Compound & Space group & Case & Theory & Computed bandgap [eV] \\
\hline
SrPbCu4O6 & C2/m & -4.5% uniaxial strain along [100], other dimensions held & GAM & 0.00 \\